Calculated properties

Compound; Symmetry; Theory; Remark; CBM effective mass [m₀]
Ga2AlAsS3; Cm, No. 8; r²SCAN; doubtful; 0.30